Calculated properties

| compound | system | method | remark | result |
|---|---|---|---|---|
| silicon-rich hydrogenated amorphous silicon nitride (SiN:H) with 13% H (modelled as Si52N56H16) | reaction Si-N + NH3 → Si-NH2 + H-N of one molecule with one Si-N bond, at one 1.78 Å bond picked for a low transition state, with the attacked Si bonded to 3 N and 1 Si, and the leaving N to 3 Si at angles of 103° and 113° to the bond, in the product | r²SCAN+rVV10 | the glass is a bond-switching model | net Bader charge of the silicon atom under attack 2.60 e; Bader charge on the leaving N atom -2.00 e; net Bader charge on the reacting molecule's N -1.58 e; q_Bader(transferred H) 0.46 e |
| a-SiBCN (8 at.% H, Si28B24N54C8H10 supercell) | reaction Si-C + HF → Si-F + H-C of one molecule with one Si-C bond, at one 1.96 Å bond picked as typical, with the attacked Si bonded to 3 N and 1 C, and the leaving C to 1 B and 3 Si at angles of 80°, 108° and 134° to the bond, in the product | r²SCAN+rVV10 | the glass is a bond-switching model; other bonds change too; the molecule splits at another bond first | net Bader charge of the silicon atom under attack 3.13 e; Bader charge on the leaving C atom -1.96 e; net Bader charge on the reacting molecule's F -0.90 e; q_Bader(transferred H) -0.07 e |
| a-SiCN:H with 39 at.% H (modeled as Si36N22C28H54) | reaction Si-N + H2S → Si-SH + H-N of one molecule with one Si-N bond, at one 1.73 Å bond picked as typical, with the attacked Si bonded to 2 N and 2 C, and the leaving N to 1 H and 2 Si at angles of 121° and 123° to the bond, in the product | r²SCAN+rVV10 | the glass is a bond-switching model; the attacked bond doesn't fully break | net Bader charge of the silicon atom under attack 2.86 e; Bader charge on the leaving N atom -1.61 e; net Bader charge on the reacting molecule's S -0.64 e; q_Bader(transferred H) 0.43 e |
| a-SiN:H with 20 at.% H (Si44N62H26 model) | reaction Si-N + H2O → Si-OH + H-N of one molecule with one Si-N bond, at one 1.74 Å bond picked for a low transition state, with the attacked Si bonded to 4 N, and the leaving N to 1 H and 2 Si at angles of 115° and 124° to the bond, in the product | r²SCAN+rVV10 | the glass is a bond-switching model; the attacked bond doesn't fully break | net Bader charge of the silicon atom under attack 3.12 e; Bader charge on the leaving N atom -1.68 e; net Bader charge on the reacting molecule's O -1.43 e; q_Bader(transferred H) 0.46 e |
| amorphous Si4O5N2 | reaction Si-O + HF → Si-F + H-O of one molecule with one Si-O bond, at one 1.61 Å bond picked as typical, with the attacked Si bonded to 2 O and 2 N, and the leaving O to 2 Si at an angle of 167° to the bond, before the molecule comes | r²SCAN+rVV10 | a learned potential made the glass | net Bader charge of the silicon atom under attack 3.19 e; Bader charge on the leaving O atom -1.66 e |
| FSG (SiOF) with 7 at.% F (modeled as Si36F8O68) | reaction Si-O + NH3 → Si-NH2 + H-O of one molecule with one Si-O bond, at one 1.62 Å bond picked as typical, with the attacked Si bonded to 4 O, and the leaving O to 2 Si at an angle of 141° to the bond, at the transition state | r²SCAN+rVV10 | the glass is a bond-switching model | net Bader charge of the silicon atom under attack 3.22 e; Bader charge on the leaving O atom -1.54 e; net Bader charge on the reacting molecule's N -1.53 e; q_Bader(transferred H) 0.56 e |
| a-SiOCN (11 at.% H, Si40O40N18C10H14 supercell) | reaction Si-N + NH3 → Si-NH2 + H-N of one molecule with one Si-N bond, at one 1.77 Å bond picked as typical, with the attacked Si bonded to 1 O and 3 N, and the leaving N to 3 Si at angles of 119° and 122° to the bond, in the product | r²SCAN+rVV10 | the glass is a bond-switching model | net Bader charge of the silicon atom under attack 3.10 e; Bader charge on the leaving N atom -1.98 e; net Bader charge on the reacting molecule's N -1.60 e; q_Bader(transferred H) 0.45 e |
| organosilicate glass (SiCOH) with two methyl groups to three Si (modelled as Si27C18O45H54) | reaction Si-CH3 + NH3 → Si-NH2 + CH4 of one molecule with one Si-CH3 bond, at one 1.83 Å bond picked as typical, with the attacked Si bonded to 3 O and 1 C, and the leaving C to 3 H and 1 Si at angles of 108°, 111° and 113° to the bond, in the product | r²SCAN+rVV10 | the glass is a bond-switching model | net Bader charge of the silicon atom under attack 3.23 e; net Bader charge on the reacting molecule's N -1.65 e |